crystal, space group, case, method, remark, result
scheelite VScO4, -, -, LAK, doubtful, hole mass (harmonic mean over directions) 1.883 m_e
Sr3SeTeS, C2/m, -, DFT-r2SCAN, -, hole mass (harmonic mean over directions) 0.456 m_e; energy of mixing from Sr3SeTe2 and Sr3SeS2 in the P-3m1 structure 39.93 meV/atom
SnGeSTe, Pm, "sheet, 1 layer", rVV10, -, hole mass (harmonic mean over directions) 0.125 m_e
BiGdO4, "P21/c, no. 14", -, DFT-PBEsol, doubtful, hole mass (harmonic mean over directions) 3.211 m_e
CoS2O6F2, P-3, "sheet, 1 layer", DFT-r2SCAN, -, hole mass (harmonic mean over directions) 5.431 m_e; largest spin moment on one atom 2.687 μB
Sc2LuMg3N3O3, "C2/m, no. 12", -, WC, -, hole mass (harmonic mean over directions) 0.264 m_e
Cd2Zn3MgS4Se2, "P1, no. 1", -, DFT-r2SCAN, -, hole mass (harmonic mean over directions) 0.462 m_e; median energy of the optical transitions 6.401 eV; energy of mixing from Mg2CdS2Se and Zn2CdS2Se in the Cmc21 structure 3.790 meV/atom
Hf4S4TeSe3, -, sheet, DFT-PBEsol, -, hole mass (harmonic mean over directions) 0.190 m_e
Na5AgAs2S8, Pm, -, DFT-r2SCAN, doubtful, hole mass (harmonic mean over directions) 2.988 m_e
NaLiZnTe2, P3m1, -, DFT-PBEsol, -, hole mass (harmonic mean over directions) 0.363 m_e; shear modulus (Hill average) 14.54 GPa; Young's modulus (Hill average) 37.10 GPa; elastic constant C11 57.25 GPa; elastic constant C12 21.95 GPa
PbCaGeO4, "Fdd2, no. 43", -, BEEF-vdW, -, hole mass (harmonic mean over directions) 1.608 m_e
Ba3NF3, "P21/m, no. 11", -, DFT (LDA), -, hole mass (harmonic mean over directions) 2.948 m_e